First-principles data

Q: What does r2SCAN give for the rubidium copper palladium selenide RbCuPdSe5 in P21/m, monoclinic?
A: The hole mass (at 20° from [10−1]) is 1.1 m_e, the hole mass (along [101]) is 1.3 m_e and the hole mass (along b) is 1.4 m_e.